Calculations on Mg5SrTeSe5 in P1 with HSE06 yield an enthalpy of mixing ΔH_mix from the C2/m end members SrMg5Te6 and SrMg5Se6 of 15.67 meV/atom.